Computed values

compound & symmetry & theory & absorption coefficient at 589 nm from direct transitions [per μm] & ideal solar cell efficiency for a 0.5 μm thick absorber with direct absorption only [%] \\
\hline
RhSbSe & P2₁3, no. 198 & r²SCAN shifted to the HSE06 gap & 46 & 22.9 \\
KRaAmWO₆ & F4̄3m, no. 216 & r²SCAN shifted to the HSE06 gap & 0.00 & 12.7 \\
Rb₂AcNpO₆ & Fm3̄m, no. 225 & r²SCAN shifted to the HSE06 gap + spin-orbit coupling & 0.00 & 3.5 \\
Cd₃BeTe₄ & P4̄3m, no. 215 & r²SCAN shifted to the HSE06 gap + spin-orbit coupling & 2.3 & 23.6 \\
Au₃NbTe₄ & P4̄3m, no. 215 & r²SCAN+rVV10 shifted to the HSE06 gap & 24 & 19.6 \\
Fr₂AgAsI₆ & Fm3̄m, no. 225 & r²SCAN shifted to the HSE06 gap + spin-orbit coupling & 25 & 11.1 \\
Cs₂PaUSe₆ & Fm3̄m, no. 225 & r²SCAN+rVV10 shifted to the HSE06 gap & 24 & 30.8 \\
MgCuP & F4̄3m, no. 216 & r²SCAN shifted to the HSE06 gap & 2.9 & 21.3 \\
Sr₄GeP₄ & P4̄3n, no. 218 & r²SCAN+rVV10 shifted to the HSE06 gap & 2.8 & 20.8 \\
MnRh₂Se₄ & Fd3̄m, no. 227 & r²SCAN shifted to the HSE06 gap & 23 & 29.5 \\
AgCu3Ta4O12 & Im-3 & r²SCAN shifted to the HSE06 gap & 19 & 30.8 \\
Na₆TlCl₈ & Fm3̄m, no. 225 & r²SCAN+rVV10 shifted to the HSE06 gap & 0.00 & 4.8 \\
Ga₄As₃P & P4̄3m, no. 215 & r²SCAN shifted to the HSE06 gap & 2.8 & 26.6 \\
sodium astatide & Fm3̄m, no. 225 & r²SCAN shifted to the HSE06 gap + spin-orbit coupling & 0.00 & 11.2 \\
Cs₄SrPu₃O₁₂ & Im3̄m, no. 229 & r²SCAN shifted to the HSE06 gap & 13 & 18.8 \\
filled skutterudite ThFe₄P₁₂ & - & r²SCAN shifted to the HSE06 gap & 1.6 & 10.1 \\
Sr₃PN & Pm3̄m, no. 221 & r²SCAN+rVV10 shifted to the HSE06 gap & 2.9 & 24.4 \\
Fr2RbTlBr6 & Fm-3m & r²SCAN+rVV10 shifted to the HSE06 gap & 0.00 & 3.4 \\
ZnCo₂S₄ & Fd3̄m, no. 227 & r²SCAN shifted to the HSE06 gap & 0.00 & 8.0 \\
NaLiTlSb & F4̄3m, no. 216 & r²SCAN shifted to the HSE06 gap + spin-orbit coupling & 97 & 2.0 \\
MgNbRuAl & F4̄3m, no. 216 & r²SCAN shifted to the HSE06 gap & 81 & 11.4 \\
spinel tritin tetranitride & Fd3̄m, no. 227 & r²SCAN shifted to the HSE06 gap & 0.31 & 13.8 \\
MnV₄Se₈ & F4̄3m, no. 216 & r²SCAN shifted to the HSE06 gap & 35 & 29.8 \\
Ba₂MgPoO₆ & Fm3̄m, no. 225 & r²SCAN shifted to the HSE06 gap & 0.00 & 9.6 \\
FrK2Sb & Fm-3m & r²SCAN+rVV10 shifted to the HSE06 gap & 14 & 31.1 \\
Ba₄Cu₃SnO₉ & Pm3̄n, no. 223 & r²SCAN shifted to the HSE06 gap & 0.00 & 6.2 \\
NaAg₃ZrTe₄ & P4̄3m, no. 215 & r²SCAN+rVV10 shifted to the HSE06 gap & 0.00 & 5.7 \\
CuAmF₆ & Fm3̄m, no. 225 & r²SCAN shifted to the HSE06 gap & 0.00 & 13.8 \\
Ba₂PdPoO₆ & Fm3̄m, no. 225 & r²SCAN shifted to the HSE06 gap & 48 & 23.1 \\
MgIn₂VF₆ & Fm3̄m, no. 225 & r²SCAN+U shifted to the HSE06 gap & 0.00 & 1.5 \\
Ra₂AmSbO₆ & R3̄m, no. 166 & r²SCAN shifted to the HSE06 gap & 0.00 & 7.7 \\
Ba₂MgPuO₆ & Fm3̄m, no. 225 & r²SCAN shifted to the HSE06 gap & 0.00 & 4.3 \\